Simulation summary

Crystal; Space group; Functional; Shear modulus [GPa]; Young's modulus [GPa]; Poisson ratio; Density [g/cm³]; Hydrostatic bulk modulus [GPa]; Universal anisotropy index; measured
Bi2Cu2O4S2Sc; I4/mmm; r2SCAN+rVV10; 47.8; 121; 0.27; 7.23; 81.3; 0.91; -
Nb3O12Ta2; Pbcn; DFT (r2SCAN); 28.6; 75.4; 0.32; 4.46; 66.4; 0.51; -
Au2F6Pd; P-1; r2SCAN+rVV10; 16.6; 45.0; 0.35; 8.12; 41.4; 5.2; -
AuCu3Pt2; P4/mmm; DFT (r2SCAN); 58.2; 159; 0.36; 15.6; 192; 1.6; -
Fe2HKO12Se4; P2; r2SCAN+U; 25.9; 65.0; 0.25; 3.90; 42.8; 0.64; -
Ca2PtAuN; P4/mmm; DFT (r2SCAN); 41.7; 108; 0.29; 8.40; 77.2; 1.1; -
As2K3Na2Rb; P3m1; r2SCAN+rVV10; 11.3; 28.1; 0.24; 2.54; 17.8; 0.11; -
BaCuO2; P4/mmm; DFT (r2SCAN); 63.0; 159; 0.26; 6.41; 111; 0.23; BaCuO2 (Im-3m): bulk modulus = 114 GPa